Simulation summary

NiRhZnGe (space group I-4m2, no. 119); r2SCAN; principal EFG component V<sub>zz</sub> at the Zn site: -3.18 ×10²¹ V/m²; Zn quadrupolar asymmetry parameter η<sub>Q</sub>: 0.00; magnitude of the Zn quadrupole coupling constant: 9.38 MHz; frequency of the uppermost Zn NQR line: 2.81 MHz; principal EFG component V<sub>zz</sub> at the Ge site: -4.02 ×10²¹ V/m²; Ge quadrupolar asymmetry parameter η<sub>Q</sub>: 0.00